compound, system, functional, remark, result
amorphous In-Ga-Zn oxide (In:Ga:Zn = 1:3:6), "O atom (bonded to 2 Ga and 1 Zn; to 2 Ga and 2 Zn without the defect; 3.15 Å from the defect) at an O vacancy (charge +2; the missing O was bonded to 1 Ga and 3 Zn; nearest metals Zn at 2.0 Å, Zn at 2.0 Å, Ga at 2.2 Å, Zn at 2.8 Å and Ga at 3.0 Å)", HSE06 on r2SCAN geometries, such values missed their lab check; a learned potential made the glass; includes a lasting rearrangement of the glass, NQCC C_Q for ¹⁷O 4.50 MHz
(101)-oriented α-cristobalite SiO₂ with surface concentrations of 2.4 × 10¹⁴ OSi(CH3)3/cm² and 2.4 × 10¹⁴ OH/cm², "Br atom (bonded to Ti; one of 4 alike) of intact adsorbed TiBr4, adsorption density 0.61 nm⁻²", r2SCAN on r2SCAN+rVV10 geometries, one of several forms of this termination, "Bader effective charge of bromine in the ground state -0.47 e; Bader atomic charge q(Br) in the core-hole final state, hole charge counted 0.12 e; adsorbate's uptake of Bader electrons in response to core ionisation (overstates the charge transfer) 0.14; max–min spread in initial-state Br 3d5/2 chemical shifts among like atoms 0.43 eV"
bare monoclinic ZrO2(-111), "F atom (in F3S; bonded to S, and to Zr of the surface; F-S 1.81 Å, F-surface Zr 2.29 Å) of reacted SF4 (split into F3S (on O and Zr) and F (on Zr)), coverage 0.75 per nm²", r2SCAN+rVV10, other products may be lower, height above the topmost non-hydrogen atom of the adsorbate-free surface 1.3 Å
reaction of Ni(CH₂CHCH₂)₂ with HI to form Ni(CH₂CHCH₂)I and CH₃CHCH₂ in the gas phase, -, transition-state theory with Eckart tunneling on ωB97M-V//ωB97X-D3(BJ), this method missed its lab check on rates, common logarithm of the limiting high-pressure reaction probability per collision at 100 °C -6.4; common logarithm of the limiting high-pressure reaction probability per collision at 200 °C -5.8; common logarithm of the limiting high-pressure reaction probability per collision at 300 °C -5.4; common logarithm of the limiting high-pressure reaction probability per collision at 400 °C -5.2